Computed values

Task: estimate the DFT (r2SCAN) result for Mn2As(101) (P4/nmm) (terminated by Mn over Mn and As).
Answer: m_loc of the uppermost Mn sites 3.87 μB

Q: What does DFT (r2SCAN) give for the (10-10) surface of Mg2ZnO3 (P-3m1) (ending in O (out of MgO) over Mg (out of MgO) and ZnO)?
A: The filled surface-state level above Ev is 1.65 eV, the empty surface state depth below EC is 0.23 eV and the azimuthally averaged tensile surface stress is -1.1 N/m.